Calculated properties

amorphous SiO2 surface carrying 4.1 × 10¹⁴ OH/cm², band of the O-H stretch of hydrogen-bonded OH bonded to Si (the lower in wavenumber of 2 such; 2 modes per cell) at the reacting site after the step O-H* + Si(nPr)(OMe)3 → O-Si(OMe)3* + C3H8, 1.5 nm² supercell by DFT-PBEsol (remark: such values missed their lab check in r2SCAN+rVV10; one small patch, and a learned potential made the glass; the product may have lower forms) => mean harmonic wavenumber weighted by IR intensity 3090 cm-1